{"formula": "zincblende Si0.5Ge0.5", "case": "iron at an interstitial site, an ordered alloy, charge 0, spin 1, about Td symmetry, nucleus: Ge with 4 Si at 2.40 Å, 4.8 Å from the atom with the most spin, mean of 4 alike", "xc": "PBEsol on HSE06 geometries", "remark": "the isotropic part lacks core polarization", "isotropic ⁷³Ge hyperfine coupling a [MHz]": 3.42, "axial ⁷³Ge hyperfine coupling b (A∥ = a + 2b) [MHz]": -0.11}